Calculated properties

DFT-r2SCAN gives N_O near the a-Al₂O₃/a-InGa₃Zn₂O₈ interface (site with 1 Ga, 2 In and 1 Zn neighbors in amorphous InGa₃Zn₂O₈, 6.3 Å away from interface 1) (remark: one site in one model; includes a wider rearrangement of the stack; a lower state of another sort isn't counted; not converged with the cell's size; an unsure charge correction; its depth differs with its charge; the same calculation in HSE06 missed its lab check) an effective correlation energy U_eff at charge state +3 of 0.77 eV.
PBE0-D3(BJ)//ωB97X-D3(BJ) gives the reactant complex of the gas-phase oxidative addition IrCp(CO) + HBr → IrHCpBr(CO) (triplet) (remark: not checked against measurements; strong spin-orbit coupling is left out) a H_rel (298 K, separated reactants as zero) of -40.2 kJ mol⁻¹.
DFT-HSE06 gives a defect pair of La substituting for Hf and Sn substituting for Hf in m-HfO₂ (ground-state configuration in each charge state) (remark: the pair may not be bound; its two charges lie on unlike sites or axes; not checked against measurements) a (-1/-3) CTL above the VBM of 4.71 eV, a pressure derivative of the (-1/-3) level position above the valence-band maximum of 53 meV/GPa and a pressure coefficient of the (-1/-3) transition level relative to the conduction band, as depth below the CBM of -53 meV/GPa.
binary-encounter-Bethe (BEB) theory on G0W0 levels//ωB97X-D3(BJ) gives gaseous HfF4(PH3) (name: tetrafluoro(phosphine)hafnium) (remark: not checked against measurements) a σ_ion (total, electron impact, 100 eV) of 12.6 Å², a σ_ion (total, electron impact, 200 eV) of 11.0 Å², a σ_ion (total, electron impact, 500 eV) of 7.00 Å² and a σ_ion (total, electron impact, 1000 eV) of 4.39 Å².
HSE06 on r2SCAN geometries predicts that an In atom (bonded to 5 O and 1 H; to 5 O without the defect; 1.78 Å from the defect) at an O vacancy holding one H (charge +1; as H on metal; the missing O was bonded to 3 In and 1 Zn; nearest metals In at 1.8 Å, Zn at 2.0 Å, In at 2.2 Å, Ga at 3.5 Å and Zn at 3.7 Å) in amorphous In-Ga-Zn oxide (In:Ga:Zn = 2:1:2) (remark: such values missed their lab check, which had only other elements; a learned potential made the glass; includes a lasting rearrangement of the glass) has a ¹¹⁵In quadrupole coupling C_Q (eQV_zz/h) of -176 MHz.
r2SCAN+rVV10//rev-vdW-DF2 predicts that the reaction MoCp(CO)2(NO)* → MoCp(CO)2* + NO* on Mo(321) precovered with 1.8 (Cp) per nm² (supercell area of 1.67 nm²) (remark: the same calculation in rev-vdW-DF2 missed its lab check on clean surfaces' barriers; the saddle has no imaginary mode on a rigid slab; the clean surface's value is doubtful) has a change in apparent activation energy relative to the clean surface, both measured from the gas phase of 1.09 eV.
PBEsol ΔSCF on r2SCAN+rVV10 geometries gives a C atom (bonded to 3 H and C; C-C 1.52 Å) of intact adsorbed Ru(EtCp)2 on bare β-Si3N4(0001) (coverage 0.67 per nm²) (remark: not checked against measurements; the surface is metastable, as it has a lower form; partly dissociated, with a bond stretched by over 18%) a core-level C 1s binding-energy shift (relative to C bonded to 3 H and C in gaseous Ru(EtCp)2) of 1.21 eV.
HSE06-D3//r2SCAN+rVV10 gives RuCp2 adsorbed on fluorinated wurtzite ZnO(0001), with 5.6 bridging F per nm² (molecularly adsorbed at 0.92 per nm²) (remark: not checked against measurements; the slab has an unscreened polarization field; a bond of the surface opens) an adsorption energy E_ads (negative = exothermic) of -1.24 eV.
HISS gives interstitial H near the interface of ZrO2/SiO2 on Si(001) (2.4 Å into the amorphous ZrO2 from interface 2, the first interface of SiO2 with ZrO2, bonded to 1 O at charge +1, bonded to 2 Zr at charge -1, Fermi level at the VBM of Si, against H2 molecules) (remark: one site in one model; the H stays a proton, with its electrons on the stack's own atoms; not checked against measurements) a defect formation energy in charge state 0 of 0.60 eV.
optB88-vdW//rev-vdW-DF2 predicts that the reaction SiH3N(CH3)2* → N(CH3)2* + SiH3* on Si-terminated MnP-type RhSi(011) (axes b < a < c) precovered with 3.8 N(CH3)2 per nm² (supercell area of 1.58 nm²) (remark: the same calculation in rev-vdW-DF2 missed its lab check on clean surfaces' barriers; the layer rearranges into a higher form than its reference, and a lower one may exist; any barrier to entering the layer is left out; only an estimate, as no saddle converged) has an ETS − E(gas-phase reactant) of -0.15 eV.
r2SCAN+rVV10 gives a loss peak (mostly the symmetric C-H stretch of CH3 bonded to Ir) in the infrared difference spectrum (after less before, reacting groups only, field normal to the surface, 20 cm-1 line width) of the step Me* + H* → CH4 (earlier: CH4 dissociates at a bond to H) on adsorbate-free Ir(111) (1.0 nm² surface cell) (remark: not checked against measurements; the product may have lower forms) an IR band strength lost per cell, taken as that of one line with the same peak amplitude of 4.3 km/mol.
HSE06 ΔSCF on r2SCAN+rVV10 geometries gives a Cl atom (bonded to Si, and to Ti of the surface; one of 2 alike) of intact adsorbed SiCl4 on hydroxylated anatase TiO₂(001) surface (4.7 terminal OH/nm²) (adsorbate coverage of 0.78 per nm²) (remark: its lab check passed, but had no case like this; the real surface's full reconstruction is left out) a binding energy Eb of the chlorine 2p3/2 level with respect to the vacuum level of the surface without adsorbates (calibrated to one measured line) of 204.78 eV.
HSE06//r2SCAN+rVV10 predicts that initially clean GaN(101̄0) with 1.0 adsorbed HBr molecules per nm² (0.99 nm² supercell) has a vacuum-referenced VBM of the slab's upper half of -6.77 eV and a conduction band edge of the slab's upper half on the absolute (vacuum) scale of -3.89 eV.
DD-PBE0 on HSE06 geometries gives N on O's site next to Nb on Zr's site in monoclinic ZrO2 in P21/c (charge -1, spin 1/2, on the O site with 4 Zr at a mean 2.21 Å, about C1 symmetry, nucleus: Zr with 7 O at 2.05 to 2.28 Å, 3.43 Å from the atom with the most spin) (remark: hardly checked against measurements for such a metal; the isotropic part is numerically unsure by about 3 MHz; the isotropic part lacks core polarization) a ⁹¹Zr isotropic hyperfine coupling constant of -8.97 MHz.
HSE06 ΔSCF on r2SCAN+rVV10 geometries gives a surface O atom (bonded to 3 Cu, and to Si of the adsorbate; 0.2 Å above the adsorbate-free surface's top heavy atom) beside reacted Si2Cl6 (split into Cl4Si2 (on Cu and O) and 2 × Cl (on Cu)) on bare Cu₂O(111) surface (adsorbate coverage of 0.81 per nm²) (remark: its lab check passed, but had no case like this; another termination may be more stable; the surface is metastable, as it has a lower form; other products may be lower) a binding energy Eb of the oxygen 1s level with respect to the vacuum level of the surface without adsorbates (calibrated to one measured line) of 536.61 eV and an O 1s relative binding energy (substrate line set to zero) of 0.93 eV.
r2SCAN molecular dynamics predicts that the recoil ejection of In from the surface of bare bixbyite In2O3(111) (15.89 eV In recoil perpendicular to and away from the surface, site 0.87 Å below the outermost atom, 5 In–O surface bonds, cell area 1.78 nm², 0 K, one run) has a maximum restoring force F_max on In of 4.98 eV/Å, an outward z-displacement of In at max. force of 1.85 Å, an angle between the flight direction and the surface normal as the In comes clear of 6 degrees, an in-plane kinetic energy of In on leaving the surface of 0.03 eV, a kinetic energy Ek of the slab as the indium atom comes free of the surface of 1.90 eV and a largest slab-atom displacement at the moment the ejected In comes clear of 2.66 Å.
DD-r2SCAN gives Ag at an interstitial site in corundum (Al₂O₃) (ground-state configuration in each charge state) (remark: the same atoms are lower as another defect; not checked against measurements) a charge-state +3 relaxation volume, Fermi level pinned to the valence band edge of 20.1 Å3 and a V_rel (q = +3, EF = CBM) of 44.2 Å3.
r2SCAN ΔSCF on r2SCAN+rVV10 geometries predicts that a C atom (in a molecule with no bond to the surface; bonded to 3 H and C; one of 3 alike) of intact adsorbed (3-aminopropyl)triethoxysilane on (101)-oriented α-cristobalite SiO₂ with surface concentrations of 2.4 × 10¹⁴ OSi(CH3)3/cm² and 2.4 × 10¹⁴ OH/cm² (adsorbate coverage of 0.61 per nm²) (remark: its lab check passed, but had no case like this; one of several forms of this termination) has a binding energy Eb of the carbon 1s level with respect to the vacuum level of the surface without adsorbates (calibrated to one measured line) of 290.04 eV.
HSE06 on r2SCAN geometries predicts that an O atom (bonded to 2 In and 2 Ga; 3.22 Å from the defect) at an O vacancy (charge +2; the missing O was bonded to 2 In and 2 Ga; nearest metals Ga at 2.2 Å, Ga at 2.3 Å, In at 2.3 Å, In at 2.4 Å and Ga at 3.6 Å) in In-Ga-O in the amorphous phase (In:Ga at. ratio 3:1) (remark: such values missed their lab check; a learned potential made the glass) has a NQCC C_Q for ¹⁷O of 3.28 MHz.
rev-vdW-DF2 predicts that Al(N(CH3)2)2(CH3O) adsorbed on Al-terminated D023-ZrAl3(110) has an adsorption zero-point energy difference, adsorbed minus free state of 0.06 eV, a q_ads (Bader) of -1.24 e, a ΔWF on adsorption, 1.47 nm² per adsorbate of -0.94 eV and a highest-frequency harmonic mode of the adsorbate of 3026 1/cm.
LAK with a full core hole on r2SCAN geometries gives an O atom (of a hydroxyl; neighbours Zn at 1.94 Å (which has 4 O), In at 2.06 Å (6 O); H at 0.999 Å; 1.0 Å from the defect) at interstitial H (charge +1; as a hydroxyl; nearest metals Zn at 2.3 Å, Zn at 2.5 Å, In at 2.6 Å, In at 2.9 Å and Zn at 2.9 Å) in In-Zn-O in the amorphous phase (In:Zn at. ratio 1:3) (remark: such values missed their lab check; a learned potential made the glass; includes a lasting rearrangement of the glass) a shift in the O K-edge absorption threshold with respect to the same atom without the defect of 1.92 eV and an O K-edge XANES centroid shift (same atom, with defect minus without) of 1.05 eV.
PBEsol on rescaled r2SCAN geometries gives an additional Br atom in a-Ta₂N (in one cell, at the most stable site, with nearby atoms Ta 2.50, Ta 2.74, Ta 2.75, N 2.87, N 2.87, Ta 2.90, Ta 2.91, Ta 2.92 Å away, without zero-point energy) (remark: not checked against measurements; a most stable site has a host atom moved to another place, and a lower one may have been missed; a learned potential made the glass) a solution energy Es per dissolved atom at the energetically preferred site, from Br₂ gas of 0.41 eV.
PBE0-D3(BJ) on r2SCAN+rVV10 geometries gives the reaction Si-Si + NH3 → Si-NH2 + H-Si of one molecule with one Si-Si bond in Si₅₂N₅₆H₁₆ supercell representing Si-rich amorphous SiN:H with 13 at% H (for a typical Si–Si bond of 2.34 Å, with 3 N and 1 Si neighbors on the attacked atom and 2 N and 2 Si on the leaving atom, whose other bonds make angles of 98°, 118° and 121° with this bond) (remark: barely checked against measurements; the glass is a bond-switching model; other bonds change too; probably about 0.2 eV too low, to judge by coupled cluster on molecules; includes the molecule's move from another atom, where it may react more easily; leaves out any barrier to the bond's final parting) a transition-state energy above the molecule's lowest state beside the bond of 1.42 eV.
DFT-r2SCAN predicts that interstitial H paired with F sitting off-centre in the Ru vacancy in Ru in No. 194 (supercell: 96 sites, separation: 2.04 Å, shared host neighbors: none, Ru neighbors: 4 for F, 3 for H) has a minimum H-Ru distance of 1.81 Å.